Calculated properties

MoO2(C2H5)Br···Zn(C2H5)Br product complex formed by gas-phase ligand exchange between MoO2Br2 and Zn(C2H5)2, calculated as a singlet / ωB97X-D3(BJ) / Zn-Br bond distance (bond that forms during the reaction): 2.37 Å / Mayer bond order of the new Zn–Br bond made by the reaction: 0.66